DFT results

1. trigonal Sn2GeSeTe2 (space group P-3m1, no. 164), under biaxial strain of -1.6% in the (0001) plane: DFT-PBE (remark: doubtful) E_strain 3.097 meV atom⁻¹
2. VOCl, 2D form, in-plane strain: +2.4%, biaxial: DFT-PBEsol (remark: doubtful) E_strain 11.27 meV atom⁻¹
3. CuPt-ordered Ga2PAs (space group R3m, no. 160), under biaxial strain of -1.5% in the (11-20) plane: GFN1-xTB (tight binding) E_strain 4.181 meV atom⁻¹, average in-plane normal stress (+ tensile, − compressive) -1.954 GPa
4. wurtzite GaAs, under biaxial strain of +1% in the (10-10) plane: DFT-PBE E_strain 1.931 meV atom⁻¹, average in-plane normal stress (+ tensile, − compressive) 1.268 GPa
5. cubic Cs2GeCl6 (space group Fm-3m, no. 225), under biaxial strain of -2.25% in the (001) plane: PET-MAD-S 1.6 (machine-learned potential) E_strain 2.232 meV atom⁻¹, average in-plane normal stress (+ tensile, − compressive) -0.531 GPa
6. CsRbSiBrI5 (space group Imm2), +0.8% biaxial strain in the (001) plane: DFT (r2SCAN) E_strain 0.199 meV atom⁻¹, average in-plane normal stress (+ tensile, − compressive) 0.111 GPa
7. rhombohedral Hg4SeTe3 (space group R3m, no. 160), -0.5% strain applied along the [0001] axis: DFT-PBE E_strain 0.146 meV atom⁻¹, axial stress under uniaxial loading (tensile positive) -0.247 GPa
8. orthorhombic PdAuAg2 (space group Pmm2, no. 25), under biaxial strain of -1% in the (001) plane: PET-MAD-S 1.6 (machine-learned potential) E_strain 1.689 meV atom⁻¹, average in-plane normal stress (+ tensile, − compressive) -1.640 GPa
9. beta-Ga2O3, under biaxial strain of +1.5% in the (010) plane: GFN1-xTB (tight binding) E_strain 3.723 meV atom⁻¹, average in-plane normal stress (+ tensile, − compressive) 3.468 GPa
10. orthorhombic Ag3CuAl8 (space group C222, no. 21), under biaxial strain of +1.6% in the (001) plane: DFT-PBE (remark: doubtful) E_strain 3.805 meV atom⁻¹
11. rhombohedral Ti2TaNbN4 (space group R3m, no. 160), under biaxial strain of -0.8% in the (0001) plane: PET-OMAD-S (machine-learned potential) E_strain 1.498 meV atom⁻¹, average in-plane normal stress (+ tensile, − compressive) -3.093 GPa
12. cubic CoNi3Si8 (space group Pm-3m, no. 221), under biaxial strain of -0.5% in the (111) plane: DFT-PBE E_strain 0.720 meV atom⁻¹, average in-plane normal stress (+ tensile, − compressive) -1.655 GPa
13. SnSi2O6 (space group C2), -0.5% uniaxial strain along [100]: rigid-ion Morse (force field) (remark: doubtful: it relaxed to a cell whose proportions differ from the given one's by over 8%) E_strain 0.059 meV atom⁻¹, axial stress under uniaxial loading (tensile positive) -0.210 GPa
14. monoclinic KLiH2O2 (space group Pm, no. 6), -3% (100) biaxial strain, out-of-plane dimension fixed: DFT-PBE E_strain 5.120 meV atom⁻¹, average in-plane normal stress (+ tensile, − compressive) -1.759 GPa
15. tetragonal Ba2ZrTiO6 (space group P4/mmm, no. 123), +2% (100) biaxial strain, out-of-plane dimension fixed: PET-OMat-S+D3(BJ) (machine-learned potential) E_strain 12.78 meV atom⁻¹, average in-plane normal stress (+ tensile, − compressive) 7.022 GPa
16. In2Al4NP5 (space group Cm), -0.75% uniaxial strain along [100]: PET-OMat-S (machine-learned potential) E_strain 0.439 meV atom⁻¹, axial stress under uniaxial loading (tensile positive) -0.879 GPa
17. MgZn4O5 (space group C2/m), +1.5% uniaxial strain along [001]: PET-OMAD-S (machine-learned potential) E_strain 1.637 meV atom⁻¹, axial stress under uniaxial loading (tensile positive) 3.649 GPa
18. rhombohedral GeSi7 (space group R3m, no. 160), under biaxial strain of -4.5% in the (0001) plane: DFT (LDA) (remark: doubtful) E_strain 58.82 meV atom⁻¹
19. orthorhombic SiC (space group Imm2, no. 44), -4.5% (001) biaxial strain, out-of-plane dimension fixed: GFN1-xTB (tight binding) E_strain 69.90 meV atom⁻¹, average in-plane normal stress (+ tensile, − compressive) -23.41 GPa
20. rhombohedral Sb (space group R-3m), +1% biaxial strain in the (0001) plane: PBE+D3 E_strain 1.925 meV atom⁻¹, average in-plane normal stress (+ tensile, − compressive) 0.980 GPa
21. TaWMo2Se8 (space group Pmm2), +3.38% shear strain between [100] and [001]: DFT (LDA) E_strain 5.191 meV atom⁻¹, τ 2.467 GPa
22. tetragonal Ni6CuAl (space group P4/mmm, no. 123), sheared by +3.6% between the [001] and [110] axes: MACE-MPA-0 (machine-learned potential) E_strain 5.611 meV atom⁻¹, τ 4.448 GPa
23. 4H-SnS2, under biaxial strain of -0.8% in the (0001) plane: PBE+D3(BJ) E_strain 1.368 meV atom⁻¹, average in-plane normal stress (+ tensile, − compressive) -1.225 GPa
24. ZrSi2O6 (space group C222), -2.4% biaxial strain in the (001) plane: DFT-PBEsol E_strain 6.055 meV atom⁻¹, average in-plane normal stress (+ tensile, − compressive) -2.294 GPa
25. monoclinic ZrNb7 (space group P2/m, no. 10), under biaxial strain of -0.75% in the (100) plane: DFT-PBEsol (remark: doubtful) E_strain 0.782 meV atom⁻¹
26. orthorhombic Ti4GaAl3 (space group Pmmm, no. 47), under biaxial strain of +1.5% in the (010) plane: DFT-PBE (remark: doubtful) E_strain 5.105 meV atom⁻¹
27. SnSiC2 (space group R3m), +2.4% biaxial strain in the (0001) plane, other dimensions held: DFT-PBEsol E_strain 18.73 meV atom⁻¹, average in-plane normal stress (+ tensile, − compressive) 9.195 GPa
28. Fe2HfSi2 (space group Pbcm), -4.5% biaxial strain in the (100) plane, other dimensions held: DFT-PBE (remark: doubtful) E_strain 90.87 meV atom⁻¹
29. brookite TiO2 (space group Pbca, no. 61), under biaxial strain of -3% in the (001) plane: PET-OMat-S (machine-learned potential) E_strain 19.86 meV atom⁻¹, average in-plane normal stress (+ tensile, − compressive) -9.555 GPa
30. orthorhombic BaFe2S3 (space group Cmcm, no. 63), sheared by +4.5% between the [100] and [001] axes: CHGNet 0.3.0 (machine-learned potential) E_strain 1.607 meV atom⁻¹, τ 0.554 GPa
31. vacancy-ordered double perovskite Rb2SnBr6, -2.25% (001) biaxial strain, out-of-plane dimension fixed: CHGNet 0.3.0+D3(BJ) (machine-learned potential) E_strain 3.300 meV atom⁻¹, average in-plane normal stress (+ tensile, − compressive) -0.731 GPa
32. monoclinic Ge7Si (space group C2/m, no. 12), under biaxial strain of +0.5% in the (001) plane: DFT-PBEsol E_strain 0.540 meV atom⁻¹, average in-plane normal stress (+ tensile, − compressive) 0.817 GPa